Computed values

| formula | symmetry | functional | result |
|---|---|---|---|
| tetragonal La4Ir2Pt | I-42d | r²SCAN | distance between the nearest lanthanum and iridium atoms 2.83 Å; distance between the nearest lanthanum and platinum atoms 2.94 Å |
| monoclinic Ce2WMoN6 | P2_1/c | r²SCAN | V/N 12.1 A^3/atom |
| hexagonal SrRh3Si2 | P6/mmm | r²SCAN | average Bader volume per Sr atom 17.2 Å3; average Bader volume per Rh atom 19.5 Å3; average Bader volume per Si atom 12.1 Å3 |
| CaMg2CuAu4 | R-3m | r²SCAN | ΔH_f -0.50 eV atom⁻¹ |
| rhombohedral Ag3SnTe3 | R-3 | r²SCAN+rVV10 | density of states at the Fermi level 0.25 per eV per atom |
| cubic Cs2RbBiF6 | Fm-3m | r²SCAN shifted to the HSE06 gap + SOC | static refractive index n(0) 1.55; clamped-ion dielectric permittivity ε(∞) 2.41; index of refraction n for 589 nm light 1.57; Abbe no. 40; direct optical absorption onset E_onset at 1 μm⁻¹ 5.33 eV; calculated absorption onset relative to the band gap 0.02 eV |
| orthorhombic Sr3Pt3Al | Cmcm | r²SCAN | V/N 24.8 A^3/atom |
| Cs2TiO2S | Cmcm | r²SCAN | Cs 5p orbital occupancy per atom 5.9; Cs 5p-band center vs. VBM (occupied states) -7.68 eV; Ti 3d orbital occupancy per atom 2.2; Ti 3d-band center vs. VBM (occupied states) -2.60 eV; O 2p orbital occupancy per atom 5.0; O 2p-band center vs. VBM (occupied states) -2.25 eV |
| rhombohedral Hf2CAs | R3m | r²SCAN | average Bader volume per Hf atom 12.8 Å3; average Bader volume per C atom 14.9 Å3; average Bader volume per As atom 22.9 Å3 |
| hexagonal Zr2GeN | P6_3/mmc | r²SCAN | ΔH_f -1.28 eV atom⁻¹ |
| orthorhombic LiMgVO4 | Cmcm | r²SCAN | energy spacing of the two uppermost valence bands 0.06 eV |
| hexagonal Nb4AuGeC2 | P-6m2 | r²SCAN | R at λ = 450 nm 48 %; R at λ = 550 nm 47 %; R at λ = 633 nm 55 %; R at λ = 650 nm 55 % |